Computed values

Task: estimate the r²SCAN result for Ga$_3$O$_6$Sc (space group Cm, #8).
Answer: density 5.22 g/cm³ and cohesive energy 5.47 eV/atom

Task: estimate the r²SCAN result for CoGe2Si2 (space group P4bm).
Answer: density 5.83 g/cm³, cohesive energy 4.33 eV/atom and states at Fermi level 0.123 per eV per atom

Q: What does r²SCAN give for FeMoTa$_4$ (space group P4/mmm, #123)?
A: The density is 14.80 g/cm³, the energy above competing phases is 17 meV/atom, the cohesive energy is 7.12 eV/atom and the states at Fermi level is 0.57 per eV per atom.

Task: estimate the r²SCAN result for Ba3NiNb2O9 (space group P-3m1).
Answer: density 6.54 g/cm³, energy above competing phases -42 meV/atom and cohesive energy 6.24 eV/atom
As measured, Ba3NiNb2O9 (P-3m1) has a density of 6.554 g/cm³ (1:2 ordered hexagonal perovskite, theoretical density from lattice parameters).

Task: estimate the r²SCAN result for BiHgPd$_4$Zn$_2$ (space group I4/mmm, #139).
Answer: density 12.03 g/cm³, energy above competing phases 98 meV/atom, cohesive energy 3.10 eV/atom and states at Fermi level 0.43 per eV per atom

Q: What does r²SCAN give for Al$_2$BMn (space group Cmcm, #63)?
A: The density is 4.23 g/cm³, the energy above competing phases is 44 meV/atom, the cohesive energy is 4.36 eV/atom and the states at Fermi level is 0.30 per eV per atom.

Q: What does r²SCAN give for ScSiTi (space group P$\bar{6}$2m, #189)?
A: The density is 3.73 g/cm³, the energy above competing phases is 65 meV/atom, the cohesive energy is 5.13 eV/atom and the states at Fermi level is 0.74 per eV per atom.

Task: estimate the r2SCAN+rVV10 result for CdS$_4$Zn$_3$ (space group R3m, #160).
Answer: density 4.39 g/cm³, energy above competing phases 24 meV/atom and cohesive energy 3.22 eV/atom

Task: estimate the rev-vdW-DF2 result for PdPt2RhSe4I2F2 (space group Pm).
Answer: density 7.42 g/cm³, energy above competing phases 54 meV/atom and states at Fermi level 0.25 per eV per atom

Q: What does r²SCAN give for HKMoO$_4$ (space group P4$_3$, #78)?
A: The density is 3.15 g/cm³ and the cohesive energy is 4.82 eV/atom.
As measured, HKMoO4 (triclinic, P-1) has a density of 3.27 g/cm³ (single crystal, X-ray density, X-ray diffraction).

Task: estimate the r²SCAN result for CGaLa$_3$ (space group Pnma, #62).
Answer: density 6.02 g/cm³, cohesive energy 4.86 eV/atom and states at Fermi level 0.173 per eV per atom

Q: What does r²SCAN give for BaCaH$_6$KLi (space group F$\bar{4}$3m, #216)?
A: The density is 2.54 g/cm³ and the cohesive energy is 2.55 eV/atom.